DFT results

With r2SCAN meta-GGA, we obtain for marcasite-type FeP₂ (#58) an elastic modulus c11 of 447 GPa, an elastic modulus c12 of 80.9 GPa, an elastic modulus c13 of 121 GPa, an elastic modulus c22 of 487 GPa, an elastic modulus c23 of 30.5 GPa and an elastic modulus c33 of 325 GPa.

With r2SCAN meta-GGA, we obtain for monoclinic Ag₂SnF₈ (#12) an elastic modulus c46 of 4.8 GPa.

Calculations on tetragonal Sr₂Sn₃ (#127) with r2SCAN meta-GGA yield a closest Sn–Sn contact distance of 2.89 angstrom and a dNN(Sr–Sn) of 3.37 angstrom.

With r2SCAN+rVV10, we obtain for orthorhombic Ba₂Sb₃ (#71) a N(EF) of 0.41 per eV per atom.

Calculations on monoclinic Pt₃Ga₄ (#12) with r2SCAN meta-GGA yield a mean Bader charge on platinum atoms of -0.97 e and a mean Bader charge on gallium atoms of 0.73 e.

Calculations on ScPd2ZnGa2 (P-3m1) with r2SCAN meta-GGA yield a dNN(Pd–Ga) of 2.51 angstrom, a dNN(Pd–Zn) of 2.78 angstrom and a dNN(Sc–Ga) of 2.92 angstrom.

Calculations on Li3Sc3RhO8 (R-3m) with r2SCAN meta-GGA yield an energy offset ΔE to the next same-spin valence band of 0.03 eV.

Calculations on triclinic Ni₃Mn₂Cr(PO₄)₆ (#1) with r2SCAN+U yield a Ni 3d PDOS per atom integrated over occupied states of 8.1, an EF-referenced center of mass of the occupied Ni 3d partial DOS of -2.81 eV, a Mn 3d PDOS per atom integrated over occupied states of 4.9, an EF-referenced center of mass of the occupied Mn 3d partial DOS of -3.97 eV, a Cr 3d PDOS per atom integrated over occupied states of 3.9 and an EF-referenced center of mass of the occupied Cr 3d partial DOS of -3.40 eV.